Compound; Space group; Case; Theory; Remark; Result
the gas-phase dissociative ionization e⁻ + TaCl4Br → TaCl3Br⁺ + Cl + 2 e⁻; -; -; ωB97M-V//ωB97X-D3(BJ); not checked against measurements; thermodynamic threshold energy at 0 K 10.70 eV
bare Co(0001); -; "reaction Ru(EtCp)2 → C14H17Ru* + H* (by C-H scission; Ru(EtCp)2 = bis(ethylcyclopentadienyl)ruthenium) at a full inhibitor layer of (dimethylamino)trimethylsilane (bound by SiMe3(NMe2) → SiC5H14N* + ½ H2; 2.0 per nm²), less one molecule per cell,, 1.47 nm² cell, gas at 10 Pa"; transition-state theory on optB88-vdW//r2SCAN+rVV10; "not checked against measurements; the top may be a constrained point on the way into the layer; with estimated vibrations"; log10 k_fwd (k_fwd in s⁻¹, adsorbed reactant) at 250 °C 2.1
Si(110):Cl; -; band of the antisymmetric Si-Cl stretch of Cl bonded to Si (2 modes per cell) at the reacting site after the step SiCl2(g) + Cl* → SiCl3* (at a surface Si atom), in-plane cell area of 1.3 nm²; DFT (PBEsol); "not checked against measurements; the product may have lower forms"; out-of-plane IR intensity per cell 0.1 km/mol
the reaction CH2CHCH2* → CH2CCH2* + H* on Mo(111); -; -; rev-vdW-DF2; not checked against measurements; reaction energy relative to isolated adsorbed species, without coadsorbate interactions -0.09 eV
w-aluminium nitride; -; substitutional titanium on the aluminum site (Ti_Al), uncharged, 1 unpaired spin per defect, 1×10^20 defects per cm³, mean over directions; r2SCAN + T-matrix and Boltzmann transport; "this method missed its lab check; leaves out scattering by the defect's spin or reorientation"; "κL (300 K, defect mass perturbation only) 259 W m-1 K-1; LTC at room temperature with the defect modelled solely by changes in interatomic force constants 191 W m-1 K-1"
fluorinated m-ZrO2(-111), F areal density 18.0 × 10¹⁴ cm⁻²; -; ligand transfer F* + BCl3 → Cl* + BFCl2, which hands Cl to a top Zr atom (originally bonded to 5 F and 3 O), surface area of 1.33 nm² per cell; transition-state theory on r2SCAN+rVV10; "this method missed its lab check on barriers; a higher saddle may lie on the way; the starting site has a lower form; the surface is metastable, as it has a lower form"; "log10 of the reaction rate per free site (s⁻¹) from the gas at 1 Torr and 150 °C 0.3; log10 of the reaction rate per free site (s⁻¹) from the gas at 1 Torr and 250 °C 0.5; log10 of the reaction rate per free site (s⁻¹) from the gas at 1 Torr and 350 °C 0.6; log10(k/s⁻¹) from the adsorbed state at 150 °C 6.5; log10(k/s⁻¹) from the adsorbed state at 250 °C 7.4; log10(k/s⁻¹) from the adsorbed state at 350 °C 8.1"
amorphous In-Zn oxide (In:Zn = 1:2); -; "Zn atom (neighbours O at 1.89, 1.92 and 1.92 Å; nearest metal Zn at 3.06 Å; 2.65 Å from the defect) at an O vacancy (charge +2; the missing O was bonded to 1 In and 3 Zn; nearest metals In at 2.3 Å, Zn at 2.4 Å, Zn at 2.5 Å, Zn at 2.7 Å and Zn at 3.3 Å)"; HSE06 on r2SCAN geometries; "such values missed their lab check; a learned potential made the glass"; "⁶⁷Zn quadrupolar coupling constant C_Q 55.7 MHz; quadrupolar asymmetry parameter ηQ 0.05"
gas-phase dissociation GaF3(NCMe)⁺ → GaF2(NCMe)⁺ + F; -; NCMe: acetonitrile; ωB97M-V//ωB97X-D3(BJ); not checked against measurements; energy change on dissociation at 0 K 0.58 eV
single Pt atom on freestanding monolayer h-BN with a single B vacancy whose 3 rim atoms are exchanged for O; -; at its landing site; r2SCAN+rVV10; this method missed its lab check; absolute out-of-plane displacement from the sheet mid-plane 1.99 Å
clean copper (111) surface; -; "reaction HfCl4 → HfCl3* + Cl* at a full inhibitor layer of ethanethiol (bound by EtSH → C2H5S* + ½ H2; 6.1 per nm²), at a gas pressure of 10 Pa, in a 1.48 nm² simulation cell"; transition-state theory on rev-vdW-DF2//r2SCAN+rVV10; "not checked against measurements; from a constrained structure, not a true saddle; includes a rearrangement of the surface; the inhibitors move aside, over an unknown barrier; with estimated vibrations"; log10 k_fwd (k_fwd in s⁻¹, adsorbed reactant) at 250 °C 3.6
ceria (CeO2); Fm-3m; interstitial Ta, with the pure elements as reservoirs; rev-vdW-DF2 with HSE06 band edges; "a lower state may be missing; an unsure finite-size correction; not checked against measurements"; "formation energy with the Fermi level at midgap -1.95 eV; ground-state defect charge for EF − EV = Eg/2 4 e"
amorphous InGaZnO4 generated with a cooling rate of 3 K/ps; -; "Ga atom (neighbours O at 1.79, 1.88 and 1.89 Å; nearest metal Zn at 2.99 Å; 1.79 Å from the defect) with the most spin in its sphere at an O vacancy (charge +1; the missing O was bonded to 2 Ga and 2 Zn; nearest metals Ga at 1.8 Å, Zn at 2.0 Å, Zn at 2.3 Å, Ga at 2.4 Å and Ga at 3.6 Å)"; LAK on r2SCAN geometries; "a learned potential made the glass; this form is never the stable one in HSE06"; "site-projected s spin magnetisation (PAW sphere) 0.070 electrons; p contribution to the atom's net spin in its projector augmented-wave (PAW) sphere 0.088 electrons; on-site d spin population (PAW sphere) 0.012 electrons"
CuAu-type As2GaIn; -; substitutional sulfur on the arsenic site (S_As), In and Ga in alternate (001) planes (the real alloy is mostly random), charge +1, atom: Ga with 3 As at 2.46 Å and 1 S at 2.52 Å, 2.5 Å from the defect; r2SCAN meta-GGA; -; "Ga Bader charge q (ground state) 0.76 e; Bader charge difference Δq of Ga (defective minus pristine crystal) 0.08 e"
amorphous In2O3 (a-In2O3); -; "hydroxyl's O at interstitial H (charge -1; with two electrons trapped on metals)"; r2SCAN ΔSCF; "a learned potential made the glass; most sites may ionize in a larger cell; some sites aren't minima in HSE06; most sites include a lasting rearrangement of the glass; most sites are probably less stable than at charge +1"; 1-standard-deviation spread of the O 1s XPS chemical shift over 16 sites 0.25 eV
amorphous SiO2 surface bearing 4.1 OH groups per nm²; -; reaction O-H* + HfCp(OMe)3 → O-Hf(C5H5)(OMe)2* + MeOH (HfCp(OMe)3 = (cyclopentadienyl)trimethoxohafnium), at a gas pressure of 10 Pa, in a 1.45 nm² simulation cell; transition-state theory on rev-vdW-DF2//r2SCAN+rVV10; "not checked against measurements; one patch of a glass that a learned potential made; the slab has a lower form"; "EA (Arrhenius) for volatile product desorption at 250 °C 0.41 eV; decadic logarithm of the rate constant for release of the gaseous product from the surface in s⁻¹ at 250 °C 12.9"
[CrCl(H2O)4]⁺ in aqueous solution; -; square pyramidal, quintet; ωB97M-V/SMD//B3LYP-D4 with 12 explicit outer waters; -; net intrinsic atomic orbital charge of the outer-sphere water molecules 0.44 e